Computed values

1. Sc3UCo6Ge2 (space group P3m1), +3% biaxial strain in the (0001) plane, other dimensions held: HISS calculated bandgap energy 0.00 eV
2. AgNa4Cl5 (space group Immm): r²SCAN+rVV10 (remark: doubtful: it includes the strain energy of another functional's geometry) formation energy per atom -1.84 eV/atom
3. PbBe2ZnSe4 (space group Pm): SevenNet-l3i5 (machine-learned potential) formation energy per atom -0.54 eV/atom
4. Pt3Pd4Sn (space group C2/m): PBEsol calculated bandgap energy 0.00 eV
5. Ti5Ir (space group P4/mmm): r2SCAN volumetric mass density 7.300 g/cm³, ⟨dNN⟩ 2.752 angstrom, length of lattice vector a 3.039 angstrom, cell length c 10.63 angstrom, d_min(Ir–any atom) 2.676 angstrom
6. Ti2TaMoRh2 (space group P4mm): PET-OMat-S (machine-learned potential) atomic volume 15.8 Å3/atom
7. Hf2SnS5Se (space group P3m1), -1.5% biaxial strain in the (0001) plane: r²SCANh calculated lowest direct bandgap 2.237 eV
8. MnCu2Ga (space group F-43m): PBEsol bulk modulus 140 GPa
9. Os2PO5 (space group I4_1/amd), -3% uniaxial strain along [001], other dimensions held: TASK mean density of states in a window of roughly ±0.4 eV centred on EF 0.098 states/eV per atom
10. Cu4MnTe4 (space group I-42m): SevenNet-0 (machine-learned potential) bulk modulus 51 GPa
11. C6H5ClN2 (space group P-1): optB88-vdW (remark: doubtful) hole effective mass (harmonic mean over directions) 4.105 mₑ
12. C6H6N2O2Te (space group P-1), at 1 GPa: DSH calculated bandgap energy 3.96 eV
13. LaPdPb2 (space group Cmcm): PET-OMAD-S (machine-learned potential) lowest zone-center optical phonon frequency (negative if imaginary) -53.28 cm^-1
14. YRu2Hg3 (space group P6/mmm), on the lattice of YRu2Zn3: r2SCAN aggregate shear-wave velocity VS 2.469 km s⁻¹, Debye temperature from elastic constants 326.6 K
15. Y5CSe4 (space group I4/m): LDA calculated bandgap energy 0.00 eV
16. ZrSn5N8 (space group R-3m): PET-OMat-S (machine-learned potential) atomic volume 13.7 Å3/atom
17. Ta3In2S6 (space group R32): r2SCAN atomic volume 22.4 Å3/atom
18. CoNi4 (space group Immm): PET-OMat-S (machine-learned potential) lowest zone-center optical phonon frequency (negative if imaginary) 127.4 cm^-1
19. LaLu2NbO7 (space group Cmcm): PBEsol calculated lowest direct bandgap 2.930 eV
20. Co3BiO8 (space group R-3m), at 20 GPa: LDA net spin moment 0.17 μB/atom
21. Ga4Al4TeSe7 (space group P3m1), -1.5% biaxial strain in the (0001) plane: r²SCAN+D3(BJ) atomic volume 24.8 Å3/atom
22. LiAgAl2Se4 (space group I-4): HSE06 elastic stiffness coefficient c33 61.17 GPa, elastic stiffness coefficient c44 27.78 GPa, Poisson's ratio (Voigt–Reuss–Hill average) 0.315, longitudinal wave speed cL in a polycrystal 4.183 km s⁻¹, aggregate shear-wave velocity VS 2.174 km s⁻¹, Debye temperature from elastic constants 251.1 K
23. Y2SnTe4 (space group P1), Cm order: HSE06 volumetric mass density 5.455 g/cm³, ⟨dNN⟩ 3.035 angstrom
24. Ba3ZnSe4 (space group R-3c): r2SCAN formation energy per atom -1.97 eV/atom